DFT results

## monoclinic CaHf2Ti2N5 (No. 12)
r2SCAN results
surface energy weighted by Wulff facet area fractions: 1.07 J m⁻²
area fraction of the dominant facet family in the Wulff shape: 56 %
particle flatness (Wulff model): 1.54
crystal elongation from the Wulff construction: 1.01
sphericity of the Wulff shape: 0.79
E_form (5 nm NP): -1.674 eV/atom